First-principles data

r2SCAN meta-GGA run on K3Ca2BiO6 (C2/m, no. 12) finished: incompressibility = 75 GPa